Simulation summary

[r2SCAN] Rb3Sc2CrS6 (No. 12): electron effective mass = 3.40 m_0
[r2SCAN+rVV10] Na2CrSnBr6 (No. 1), Sn-119 Mossbauer data: Sn isomer shift relative to CaSnO3 or SnO2 = 4.18 mm/s, quadrupole splitting ΔE_Q of Sn = 0.59 mm/s, V_zz(Sn) = -7.15 ×10²¹ V/m², η_Q(Sn) = 0.04
[r2SCAN] Y3CoAlS7 (No. 173): hydrostatic pressure coefficient of the energy gap = -50.8 meV/GPa, computed V(dE_g/dV) = 3.35 eV, computed hydrostatic deformation potential of the lowest direct gap (dE/d ln V) = 3.27 eV, log-log slope of magnetic moment versus volume = -0.02, bulk modulus under hydrostatic loading = 65.9 GPa
[r2SCAN] Sr2Ni5Ge4 (No. 12): interband ε_2 at 3 eV = 8.1, interband ε_2 at 5 eV = 6.5